Simulation summary

Task: estimate the hybrid DFT (HSE06) result for a substitutional Zn dopant (ZnC) in cubic diamond (C) (charge -1, spin 1/2, about C3v symmetry, nucleus: C with 4 C at 1.53 to 1.55 Å, 5.28 Å from the atom with the most spin, mean of 3 alike).
Answer: isotropic HFCC for ¹³C 6.90 MHz, axial component b of the carbon-13 hyperfine tensor (A∥ = a + 2b) 1.21 MHz, spin density integrated over the atom's Voronoi cell 0.008 electrons, s-projected spin magnetization within the atom's PAW sphere 0.001 electrons and PAW-sphere p spin population of the atom 0.005 electrons